Crystal; Case; Theory; Distance from the S solute to the nearest Ni atom [angstrom]; Distance from the S solute to the nearest Al atom [angstrom]; Atoms-in-molecules (AIM) charge of the S solute atom [e]; Voronoi volume V_V of solute S [Å3]
S on an Al site at the Σ9 (221)[1-10] symmetric tilt grain boundary of CsCl-structured NiAl; most favorable segregation site, 1 solute per 0.74 nm²; r2SCAN; 2.24; 2.43; -1.06; 12.4